A N substitutional on O in tetragonal yttrium phosphate (1/24 substitution) was studied in DFT (PBEsol), where its total spin moment per cell equals 1 Bohr magnetons and its largest on-site spin moment equals 0.447 Bohr magnetons. A 2D sheet of hexagonal MoSeTe (P63mc) (layer count 4) was studied in DFT (LDA) (remark: doubtful), where its work function equals 3.70 eV. Within PW91, the L10 AuAg(110) surface (8.2 Å thick film) is found to have a work function of 4.39 eV. BaPbSO5 (Cm) was studied in PW91, where its mean atomic volume equals 17.5 Å³/atom. Ti substituting for Bi (site 2 of 2) in Bi2FeAlO6 (R3) (1 in 8) was studied in DFT (PBEsol) (remark: not the ground state), where its calculated largest gap near E_F equals 0.785 eV and its calculated occupied-unoccupied gap equals 0.000 eV. the tetragonal Ti3NbN4(100) surface (I4/mmm) (10.7 Å thick film) was studied in DFT (PBE), where its surface energy equals 1.18 J/m². rhombohedral ordered AlTe0.5Se0.5 (R3m) was studied in HSEsol, where its calculated E_gap equals 1.38 eV. Cd2SeTe (P3m1) was studied in DFT (PBEsol), where its unit-cell edge length a equals 4.449 Å, its cell parameter along the c axis equals 7.277 Å, its volumetric mass density equals 5.744 g/cm³, its ⟨d_NN⟩ equals 2.683 Å and its mean bond length at the Se site for 4-fold coordination equals 2.671 Å.